Simulation summary

Formula & Space group & System & Theory & Remark & Result \\
\hline
Ge(001)-(2×1) with all other surface sites capped by H & - & reaction SiH3CH3(g) → SiH3* + CH3* (dissociative adsorption) at the two atoms of one dimer (bare Ge and bare Ge), 2.56 nm² surface cell & RPBE//r²SCAN+rVV10 & r2SCAN+rVV10 missed its lab check on barriers & ΔE‡ (from the adsorbed state) 1.56 eV; E$_{TS}$ − E(separated reactants) 1.73 eV; barrier for the reverse reaction 2.51 eV; effective energy barrier (largest climb from any state to any later state on the path) 1.73 eV \\
clean Si(001) 2×1 surface, four-dimer cell & - & reaction SiH4(g) → SiH3* + H* (dissociative adsorption) at the two atoms of one dimer (bare Si and bare Si), 1.18 nm² surface cell & transition-state theory on r²SCAN+rVV10 & this method missed its lab check on barriers & log10 of the surface reaction rate constant in s⁻¹, starting from the adsorbed state, at 800 °C 11.0; log10 of the surface reaction rate constant in s⁻¹, starting from the adsorbed state, at 1000 °C 11.1 \\
bare Mo(110) & - & ordered monolayer of the amine C6H7N (R-NH2 → RNH2*, R = phenyl), 4.77 molecules per nm², 2 per cell & optB88-vdW on rev-vdW-DF2 geometries & not checked against measurements & per-molecule reaction energy ΔE$_r$ (from the uncoated surface and gaseous reactant, ΔE$_r$ < 0 favorable) -1.20 eV \\
gaseous Rh(CO)(NO) & - & name: carbonyl(nitrosyl)rhodium & ωB97X-D3(BJ) & - & internuclear separation R(Rh–C) 1.880 Å; internuclear separation R(Rh–N) 1.735 Å; ∠C–Rh–N 112 degrees \\
non-crystalline InGaZnO$_4$ with 6.9 surface OH groups per square nanometer & - & reaction HfCl4 → HfCl3* + Cl*, cell footprint 1.16 nm², gas pressure set to 10 Pa & transition-state theory on HSE06-D3(BJ)//r²SCAN+rVV10 & r2SCAN+rVV10 missed its lab check on sticking probabilities; a lower path may exist; an unconfirmed saddle; one patch of a glass that a learned potential made; other bonds change too; the slab has a lower form; with estimated vibrations & log10(k$_{rev}$/s⁻¹) at 250 °C -0.1 \\
uncovered (111) face of rhodium & - & C atom (in CH3; bonded to 3 H, and to 2 Rh of the surface) of reacted AlMe2Cl (split into CH3AlCl (on Rh) and CH3 (on Rh)), surface coverage 1.01 nm⁻² & RPBE ΔSCF on r²SCAN+rVV10 geometries & not checked against measurements; other products may be lower & ΔE$_B$(C 1s) relative to C bound to 3 H and Al in gaseous Me2AlCl, after adding the work function Φ of the adsorbate-free surface -1.05 eV \\
gas-phase reaction SnCl2(PMe3) → SnCl2 + PMe3 & - & - & a collision-limit estimate on ωB97M-V//PBE0-D3(BJ) & not checked against measurements & upper-bound log10 k(p→∞) at 200 °C, with k in s⁻¹ 6.6; upper-bound log10 k(p→∞) at 300 °C, with k in s⁻¹ 8.6; upper-bound log10 k(p→∞) at 400 °C, with k in s⁻¹ 10.0 \\
amorphous In-Ga oxide (In:Ga = 3:1) & - & O atom (bonded to 4 In at 2.14 to 2.24 Å), defect-free, quenched sample 1 & r2SCAN meta-GGA & such values missed their lab check; a learned potential made the glass & ¹⁷O NMR quadrupolar coupling parameter C_Q 2.20 MHz; EFG tensor asymmetry 0.44 \\
the reaction SiCl3CH3* → SiCl2CH3* + Cl* on Si-terminated TaSi2(10-12) & - & - & rev-vdW-DF2 & this method missed its lab check & E$_a$ from the adsorbed reactant 0.57 eV; transition-state energy relative to the gas-phase reactant 0.13 eV \\
amorphous Ga-Zn oxide (Ga:Zn = 5:1) & - & O atom (bonded to 2 Ga and 1 Zn; 2.88 Å from the defect) at an O vacancy holding one H (charge +1; as H on metal; the missing O was bonded to 3 Ga; nearest metals Ga at 2.0 Å, Ga at 2.4 Å, Ga at 2.5 Å, Ga at 3.1 Å and Zn at 3.5 Å) & r2SCAN meta-GGA & not checked against measurements; a learned potential made the glass; without the cell's charged background, about 0.2 eV higher per unit of positive charge; with the core hole its sign may differ & initial-state ΔBE(O 1s) vs. the O mean in the defect-free film -0.22 eV; initial-state oxygen 1s core-electron binding energy minus that of the same atom without the defect -0.02 eV \\
wolfram (W) & Im$\bar{3}$m & (7 7 $\bar{2}$) face, non-reconstructed, misoriented from the (110) plane & RPBE on rescaled PBEsol geometries & not checked against measurements & surface energy σ 3.32 J m-2 \\
amorphous oxide with a metal composition of In:Ga:Zn = 4:2:3 & - & O atom (bonded to 2 In, 1 Ga and 1 Zn; 3.90 Å from the defect) at an O vacancy holding two H (charge 0; as two H on metals; the missing O was bonded to 3 In; nearest metals In at 1.9 Å, In at 2.2 Å, In at 2.3 Å, Zn at 2.9 Å and Zn at 3.2 Å) & LAK on r²SCAN geometries & such values missed their lab check; a learned potential made the glass & ¹⁷O NMR quadrupolar coupling parameter C_Q -2.90 MHz \\